GeH₂(OH)-SiH₃ + H₂SO₅ reaction in water (Ge–Si bond oxidation, cluster model of SiGe), nonconcerted oxidation, 3 additional explicit H₂O, 1 M preformed etchant complex | LC-ωPBE-D3(BJ)/SMD//B3LYP-D4 (remark: this method missed its lab check) | G_rel of the reactant complex (RC) at 25 °C, with the infinitely separated reactants set to zero 9.8 kJ/mol | free energy of the intermediate before bond cleavage with respect to the isolated reactants at 25 °C 78.0 kJ/mol | Gibbs energy of the second transition state relative to the separated reactants (Ge-O forms, Ge-Si breaks, O-O breaks and H transfer, 25 °C) 99.3 kJ/mol | Gibbs energy ΔG of the post-reactive complex relative to the reactants at infinite separation (25 °C) -449.3 kJ/mol
aqueous-phase scission of the indium–oxygen bond in In(OH)F(H₂O)-OIn(OH)₂(H₂O) (a molecular model for In₂O₃) by HF, 3 additional explicit water molecules, 1 M etchant, pathway in which the metal first binds the incoming group | ωB97M-V/C-PCM//B3LYP-D4 (remark: this method missed its lab check; includes the metal's uptake of water; the metal may hold too few waters; forms with a further bridge, which can be much lower, were left out) | G_rel of the reactant complex (RC) at 25 °C, with the infinitely separated reactants set to zero -106.9 kJ/mol | first transition-state free energy referenced to the reactants at infinite separation (indium–fluorine bond formation, 25 °C) -77.3 kJ/mol | Gibbs energy ΔG of the post-reactive complex relative to the reactants at infinite separation (25 °C) -94.7 kJ/mol
aqueous-phase scission of the gallium–oxygen bond in Ga(OH)F(H₂O)-OGa(OH)₂(H₂O) (a molecular model for Ga₂O₃) by HCl, 3 extra explicit H2O, [preassociated etchant] = 1 M, via initial coordination of the entering group to the metal | r²SCAN-D4/SMD//B3LYP-D4 (remark: this method missed its lab check; includes the metal's uptake of water; the metal may hold too few waters; forms with a further bridge, which can be much lower, were left out) | G_rel of the reactant complex (RC) at 25 °C, with the infinitely separated reactants set to zero -62.8 kJ/mol | first transition-state free energy referenced to the reactants at infinite separation (gallium–chlorine bond formation, 25 °C) -27.6 kJ/mol | G(intermediate) − G(separated reactants) at 25 °C (bond intact, new non-aqua ligand on the metal) -60.9 kJ/mol | Gibbs free energy of TS2 (Ga–O bond cleavage) relative to the separated reactants at 25 °C -23.7 kJ/mol
aqueous-phase HF attack cleaving the B–O linkage of a B(OH)₂-OSi(OH)₃ cluster representing borosilicate glass, 2 added explicit waters, c(etchant) = 1 mol/L, along the associative path | DLPNO-CCSD(T)/CBS//B3LYP-D4 plus ωB97M-V/SMD solvation (remark: this method missed its lab check) | G_rel of the reactant complex (RC) at 25 °C, with the infinitely separated reactants set to zero 25.0 kJ/mol | Gibbs energy of activation for TS1 measured from the separated reactants (B-F formation and H transfer, 25 °C) 69.7 kJ/mol | ΔG of the first intermediate (adduct) vs. separated reactants at 25 °C 36.8 kJ/mol | Gibbs energy ΔG of the 2nd intermediate (addition complex) relative to the infinitely separated reactants at 25 °C 40.1 kJ/mol | relative Gibbs energy of TS3 (B-O scission, 25 °C, separated reactants = 0) 49.7 kJ/mol | Gibbs energy ΔG of the post-reactive complex relative to the reactants at infinite separation (25 °C) 12.4 kJ/mol
oxidation of the Si-H bond of Si(OH)₃-H by H₂O₂ in aqueous NH₃, nonconcerted oxidation, 3 additional explicit H₂O, 1 M preformed etchant complex | PBE0-D3(BJ)/SMD//B3LYP-D4 (remark: this method missed its lab check) | G_rel of the reactant complex (RC) at 25 °C, with the infinitely separated reactants set to zero 6.0 kJ/mol | first transition-state free energy referenced to the reactants at infinite separation (silicon–oxygen bond formation, 25 °C) 51.5 kJ/mol | ΔG(INT) vs. separated reactants (adduct, 25 °C) 33.3 kJ/mol | ΔG(25 °C) for separated reactants → TS2 (Si–H and O–O cleavage with H–O formation and H transfer) 68.0 kJ/mol | Gibbs energy ΔG of the post-reactive complex relative to the reactants at infinite separation (25 °C) -423.5 kJ/mol
H₂F₃⁻ etching step on Si(OH)₂-O in the Si(OH)₂O(SiH₂O)₃ ring model of SiO₂, cleaving its Si-O bond in water, 3 added explicit waters, c(etchant) = 1 mol/L, along the associative path | ωB97M-V/SMD//B3LYP-D4 (remark: this method missed its lab check) | G_rel of the reactant complex (RC) at 25 °C, with the infinitely separated reactants set to zero 17.3 kJ/mol | Gibbs energy of activation for TS1 measured from the separated reactants (Si-F formation and H transfer, 25 °C) 36.9 kJ/mol | ΔG(INT) vs. separated reactants (adduct, 25 °C) 33.4 kJ/mol | G(TS2) − G(separated reactants) for Si–O bond breaking with H transfer at 25 °C 38.6 kJ/mol | Gibbs energy ΔG of the post-reactive complex relative to the reactants at infinite separation (25 °C) 4.9 kJ/mol
aqueous-phase oxidation by Cl₂ of the Si-H bond in silicon modeled as a Si(SiH₃)₃-H cluster, 3 further explicit waters, etchant at 1 mol/L | ωB97M-V/SMD//B3LYP-D4 (remark: this method missed its lab check) | G_rel of the reactant complex (RC) at 25 °C, with the infinitely separated reactants set to zero 28.2 kJ/mol | Gibbs energy ΔG of the post-reactive complex relative to the reactants at infinite separation (25 °C) -290.1 kJ/mol
the aqueous cleavage of the In-O bond of InCl2(H2O)-OIn(OH)2(H2O) (a cluster model of In2O3) by HF2⁻, 3 further explicit waters, etchant at 1 mol/L, a path on which the metal first binds the new group | r²SCAN-D4/SMD//B3LYP-D4 (remark: this method missed its lab check; includes the metal's uptake of water; the metal may hold too few waters; forms with a further bridge, which can be much lower, were left out) | G_rel of the reactant complex (RC) at 25 °C, with the infinitely separated reactants set to zero -69.7 kJ/mol | first transition-state free energy referenced to the reactants at infinite separation (indium–fluorine bond formation, 25 °C) -57.2 kJ/mol | relative free energy ΔG of IM1 at 25 °C (bond still intact, new ligand other than water at the metal centre, separated reactants taken as zero) -86.4 kJ/mol | Gibbs free energy of TS2 (In–F bond formation) relative to the separated reactants at 25 °C -57.4 kJ/mol | Gibbs energy of the 2nd intermediate with respect to the infinitely separated reactants at 25 °C (bond retained, new group other than water coordinated to the metal) -94.9 kJ/mol | TS3 Gibbs energy vs. free reactants (2 H transfers, 25 °C) -66.3 kJ/mol
aqueous cleavage of the Si-N bond of SiCl(OH)2-NHSiH3 (a cluster model of nitride with leftover Cl) by HF with H3PO4, explicit solvation by 3 extra waters, 1 molar etchant in preassociated form, associative channel | r²SCAN-D4/SMD//B3LYP-D4 (remark: this method missed its lab check) | G_rel of the reactant complex (RC) at 25 °C, with the infinitely separated reactants set to zero 9.3 kJ/mol | ΔG of the first intermediate (adduct) vs. separated reactants at 25 °C 42.4 kJ/mol | Gibbs energy ΔG of the 2nd intermediate (addition complex) relative to the infinitely separated reactants at 25 °C 15.0 kJ/mol | Gibbs free energy at 25 °C of the 3rd activated complex (Si-F bond making plus 2 hydrogen transfers) minus that of the isolated reactants 44.5 kJ/mol | Int3 adduct free energy vs. free reactants (25 °C) -20.9 kJ/mol | ΔG‡ of TS4 (Si–O bond scission) measured from the separated reactants at 25 °C 25.2 kJ/mol
cleavage of the Ge–O bond by aqueous OH⁻ in the Ge(OH)₃-OGe(OH)₃ cluster model of GeO₂, A-type (associative) path, +1 explicit H2O, 1 M etchant | r²SCAN-D4/SMD//B3LYP-D4 (remark: this method missed its lab check; with so few waters the separated reactants lie too high, so the etchant seems too reactive) | G_rel of the reactant complex (RC) at 25 °C, with the infinitely separated reactants set to zero -58.7 kJ/mol | Gibbs energy of activation for TS1 measured from the separated reactants (Ge-O formation and H transfer, 25 °C) -43.2 kJ/mol | ΔG(INT) vs. separated reactants (adduct, 25 °C) -65.5 kJ/mol | Gibbs free energy of TS2 (Ge–O bond cleavage) relative to the separated reactants at 25 °C -31.0 kJ/mol | Gibbs energy ΔG of the post-reactive complex relative to the reactants at infinite separation (25 °C) -60.1 kJ/mol
hydrolysis of the Si–C bond of SiF₃-CH₃ (a low-k organosilicate cluster model) in aqueous solution, 6 additional explicit water molecules, pure water, associative mechanism | ωB97M-V/SMD//B3LYP-D4 (remark: this method missed its lab check) | G_rel of the reactant complex (RC) at 25 °C, with the infinitely separated reactants set to zero 25.5 kJ/mol | first transition-state free energy referenced to the reactants at infinite separation (silicon–oxygen bond formation, 25 °C) 35.5 kJ/mol | ΔG of the first intermediate (adduct) vs. separated reactants at 25 °C 33.6 kJ/mol | Gibbs energy ΔG of the 2nd intermediate (addition complex) relative to the infinitely separated reactants at 25 °C 23.9 kJ/mol | relative free energy of the third TS with respect to the separated reactants, Si-C scission and H transfer at 25 °C 145.3 kJ/mol | Gibbs energy ΔG of the post-reactive complex relative to the reactants at infinite separation (25 °C) -68.6 kJ/mol
hydrolysis of the Si–C bond in SiF₃-CH₂Si(OH)₃ (a cluster model of SiC or SiCO) by water in aqueous solution, 3 additional explicit water molecules, pure water, associative mechanism | r²SCAN-D4/SMD//B3LYP-D4 (remark: this method missed its lab check) | G_rel of the reactant complex (RC) at 25 °C, with the infinitely separated reactants set to zero 2.2 kJ/mol | ΔG(INT) vs. separated reactants (adduct, 25 °C) 12.5 kJ/mol | ΔG‡ of TS2 for Si–C cleavage with 2 H transfers at 25 °C, measured from the separated reactants 134.3 kJ/mol | Gibbs energy ΔG of the post-reactive complex relative to the reactants at infinite separation (25 °C) -80.0 kJ/mol
aqueous cleavage of the Si-Si bond of Si(OH)3-SiH2CH3 (a cluster model of carbon-doped silicon) by water, 3 additional explicit water molecules, pure water, associative mechanism | r²SCAN-D4/SMD//B3LYP-D4 (remark: this method missed its lab check) | G_rel of the reactant complex (RC) at 25 °C, with the infinitely separated reactants set to zero 8.4 kJ/mol | free energy of TS1 with respect to the isolated reactants at 25 °C (Si–O formation with 3 H transfers) 94.4 kJ/mol | ΔG(INT) vs. separated reactants (adduct, 25 °C) 51.9 kJ/mol | G_rel of TS2 (Si–Si scission + 4 H transfers, 25 °C, zero at isolated reactants) 115.6 kJ/mol | Gibbs energy ΔG of the post-reactive complex relative to the reactants at infinite separation (25 °C) -103.0 kJ/mol
aqueous reaction Si(NH₂)(OH)₂-N(SiH₃)₂ + H₃PO₄ + H₃O⁺ (Si–N cleavage, silicon nitride cluster model), explicit solvation by 3 extra waters, 1 molar etchant in preassociated form, associative channel | r²SCAN-D4/SMD//B3LYP-D4 (remark: this method missed its lab check) | G_rel of the reactant complex (RC) at 25 °C, with the infinitely separated reactants set to zero -18.1 kJ/mol | first transition-state free energy referenced to the reactants at infinite separation (silicon–oxygen bond formation, 25 °C) -1.9 kJ/mol | ΔG of the first intermediate (adduct) vs. separated reactants at 25 °C -26.1 kJ/mol | ΔG(separated reactants → TS2) at 25 °C with 2 H transfers in TS2 6.6 kJ/mol | Gibbs energy ΔG of the 2nd intermediate (addition complex) relative to the infinitely separated reactants at 25 °C -21.7 kJ/mol | relative Gibbs energy of TS3 (Si-N scission, 25 °C, separated reactants = 0) -14.5 kJ/mol
aqueous-phase scission of the gallium–phosphorus bond in Ga(OH)₂(H₂O)-PH₂ (a molecular model for GaP) by HF, 3 more waters included explicitly, 1 mol dm⁻³ etchant, proceeds directly with no adduct | ωB97M-V/C-PCM//B3LYP-D4 (remark: this method missed its lab check; includes the metal's uptake of water; the metal may hold too few waters) | G_rel of the reactant complex (RC) at 25 °C, with the infinitely separated reactants set to zero -18.3 kJ/mol | G(TS1) − G(separated reactants) for H transfer at 25 °C 41.4 kJ/mol | ΔG of INT relative to isolated reactants at 25 °C (bond uncleaved, no new non-water ligand on the metal) 0.6 kJ/mol | Gibbs energy of the second transition state relative to the separated reactants (Ga-F forms, Ga-P breaks and H transfer, 25 °C) 29.0 kJ/mol | Gibbs energy ΔG of the post-reactive complex relative to the reactants at infinite separation (25 °C) -36.7 kJ/mol
cleavage of the Si–O bond by aqueous OH⁻ in the SiF₃-OSiH₃ cluster model of SiO₂, 4 added explicit waters, c(etchant) = 1 mol/L, along the associative path | r²SCAN-D4/SMD//B3LYP-D4 (remark: this method missed its lab check) | G_rel of the reactant complex (RC) at 25 °C, with the infinitely separated reactants set to zero 28.6 kJ/mol | ΔG of the first intermediate (adduct) vs. separated reactants at 25 °C -78.2 kJ/mol | Gibbs free energy of TS2 (Si–O bond formation) relative to the separated reactants at 25 °C -44.3 kJ/mol | Gibbs energy ΔG of the 2nd intermediate (addition complex) relative to the infinitely separated reactants at 25 °C -48.9 kJ/mol | Int3 adduct free energy vs. free reactants (25 °C) -22.4 kJ/mol | Gibbs free energy of the fourth intermediate (adduct) relative to the separated reactants at 25 °C -31.8 kJ/mol